DFT results

Calculations on a cubic AlP(110)/tetragonal CuGaSe₂(110) heterostructure with r2SCAN+rVV10 with HSE06 band edges yield a valence band offset of AlP with respect to CuGaSe₂ of -0.741 eV and a conduction band offset of AlP with respect to CuGaSe₂ of 0.160 eV.
Calculations on I4/mcm Fe2B(211) on Pm-3m HoTl(100) with r2SCAN+rVV10 yield an ideal work of separation of 3.77 J/m², a shortest distance across the interface of 2.60 Å and a ΔΦ (Fe₂B relative to HoTl) of 1.27 eV.
Calculations on an In₀.₁₈₇₅Al₀.₁₈₇₅Ga₀.₆₂₅P/AlAsP (93.75% P) heterostructure on In₀.₀₆₂₅Ga₀.₉₃₇₅P(001) with HSE06+SOC yield a conduction band offset of AlAs₀.₀₆₂₅P₀.₉₃₇₅ with respect to In₀.₁₈₇₅Al₀.₁₈₇₅Ga₀.₆₂₅P of -0.437 eV, a valence band offset of In₀.₁₈₇₅Al₀.₁₈₇₅Ga₀.₆₂₅P with respect to AlAs₀.₀₆₂₅P₀.₉₃₇₅ of 0.499 eV, a calculated band gap E_g of In₀.₁₈₇₅Al₀.₁₈₇₅Ga₀.₆₂₅P of 2.12 eV and a calculated band gap E_g of AlAs₀.₀₆₂₅P₀.₉₃₇₅ of 2.18 eV.
With r2SCAN+rVV10 with HSE06 band edges, we obtain for Fm-3m Al(100) on P4/nmm BiOI(001) (remark: this method failed a lab check: a barrier's change between two metals on one substrate) an n-type barrier height of -0.356 eV and a p-type barrier height of 2.37 eV.
Calculations on anosovite-type Ta₃N₅(110)/cubic MgAl₂O₄(111) with r2SCAN+rVV10 yield an ideal work of separation of 2.36 J/m², a shortest distance across the interface of 1.80 Å and an interfacial dipole shift of 3.29 eV.
With r2SCAN+rVV10, we obtain for tetragonal TiGa₃(112)/orthorhombic Nb₃B₄(001) an ideal work of separation of 3.71 J/m², a shortest distance across the interface of 2.66 Å and a ΔΦ (TiGa₃ relative to Nb₃B₄) of 0.163 eV.
With r2SCAN+rVV10, we obtain for L12 TmIn₃(100)/monoclinic HfO₂(11-1) (remark: this method failed a lab check: work of separation) an ideal work of separation of 1.38 J/m².
With r2SCAN+rVV10, we obtain for orthorhombic Cu₂GeTe₃(010)/monoclinic HfSe₃(001) a shortest distance across the interface of 3.48 Å and an interfacial dipole shift of -0.225 eV.
With DFT (r2SCAN), we obtain for the HfGe₂/InP(100) interface an interface energy E_int of -0.0926 J/m².
With r2SCAN+rVV10, we obtain for P42/mnm RuO2(110) on Im-3m Ta(110) an ideal work of separation of 4.95 J/m², a shortest distance across the interface of 1.88 Å and a ΔΦ (RuO₂ relative to Ta) of 0.526 eV.
With r2SCAN+rVV10, we obtain for orthorhombic Ti₆Ge₅(010)/hexagonal AlN(10-10) (remark: this method failed a lab check: work of separation) an ideal work of separation of 1.85 J/m².
Calculations on R-3m Bi(01-12) on P21/c TaON(11-1) with r2SCAN+rVV10 yield a shortest distance across the interface of 2.64 Å and an interfacial dipole shift of -0.724 eV.